crystal & space group & method & Re ε$_r$ at 633 nm wavelength & imaginary part of the dielectric constant at a wavelength of 633 nm \\
\hline
Sn$_6$In$_2$Ba & Immm, No. 71 & DFT-r2SCAN & -6.2 & 28 \\